Computed values

Task: estimate the transition-state theory on r2SCAN+rVV10 (no better than guessing on published processes) result for the initial uptake of (cyclopentadienyl)tris(dimethylamido)hafnium after the inhibitor iodoethane (100 Pa; a full layer wherever it stays) on bare Cu(111) vs. a-HfO$_{2}$ (6.7 OH/nm²) (precursor partial pressure 10 Pa) (remark: this method missed its lab check on sticking probabilities; first steps on ideal surfaces, not a film's selectivity; one patch of a glass that a learned potential made; this approach missed its lab check on selectivity; uptake on HfO2 is rough).
Answer: log10 of the uptake rate on Cu(111) over that on HfO2 (350 °C) 8.5